Formula, Symmetry, System, Functional, Remark, Maximum zone-center phonon frequency (no LO-TO splitting) [1/cm]
Ge₄Sn₂S₄TeSe, "Cm, #8", (001) in-plane biaxial strain of -1.5%, DFT (r2SCAN), doubtful: it relaxed to a cell whose proportions differ from the given one's by over 8%; without LO-TO splitting, 266
PbSnSe2, P4/mmm, -, BEEF-vdW, without LO-TO splitting, 85
Fr₂AuCl₅, "P4/mmm, #123", using the Fr₂CuCl₅ cell parameters, hybrid DFT (HSE06), without LO-TO splitting, 289
Nb2SiP, P4mm, -, PET-OMat-S (machine-learned potential), without LO-TO splitting, 357
ZrRhCuSi₂, "I-4m2, #119", -, PET-OMat-S (machine-learned potential), without LO-TO splitting, 493
In₃BSb₄, "I-42m, #121", -, DFT (PBEsol), without LO-TO splitting, 509
ZrMoV₄, "F-43m, #216", -, hybrid DFT (HSE06), without LO-TO splitting, 316
A15 Ta3Au, Pm-3n, "+1% uniaxial strain along [001], other dimensions held", MACE-MPA-0 (machine-learned potential), without LO-TO splitting, 88
SrMgAg₂Zn₂, "P-3m1, #164", -, DFT (PBEsol), without LO-TO splitting, 215
VMnIrPt, "Pmmm, #47", -, DFT (r2SCAN), doubtful; without LO-TO splitting, 243
Ca₂AuO₂Br, "R-3m, #166", (0001) in-plane biaxial strain of -3%, DFT (r2SCAN), without LO-TO splitting, 609
In₅AlAs₂Sb₄, "P3m1, #156", -, DFT (PBEsol), without LO-TO splitting, 308
Mg₃BN₃, "P4/mmm, #123", -, DFT (r2SCAN), without LO-TO splitting, 1778
Hf₂IrCo₃, "R-3m, #166", -, HISS, "doubtful: the cells may be in different spin or electronic states, so their differences needn't come from the stated change; without LO-TO splitting", 378
SnSi5, Imm2, -, DFT (r2SCAN), without LO-TO splitting, 502
SrPdH₆, "R-3m, #166", "-2.25% strain along [0001], no Poisson relaxation", DFT (r2SCAN), without LO-TO splitting, 2041
AuAgSn₄, "P2/m, #10", -, vdW-DF-cx, without LO-TO splitting, 150
InAl₄Sb₅, "I-4m2, #119", (001) in-plane biaxial strain of -2.4%, r²SCAN+D3(BJ)-ATM, without LO-TO splitting, 352
KLiMgS₂, "I-4m2, #119", -, DFT (PBEsol), without LO-TO splitting, 419
WNbSiGe, "Pmm2, #25", -, PET-OMAD-S (machine-learned potential), without LO-TO splitting, 409
VNiC, P-62m, -, DFT (PBEsol), without LO-TO splitting, 557
HfWS2Te2, P3m1, -, rVV10, without LO-TO splitting, 346
Ge₂Sn₄Se₅Te, "P3m1, #156", -1.5% biaxial (11-20) strain at constant perpendicular cell length, N12, without LO-TO splitting, 176
Fr₃CsPt₂H₄, "Amm2, #38", +3% biaxial (100) strain at constant perpendicular cell length, DFT (PBEsol), without LO-TO splitting, 1947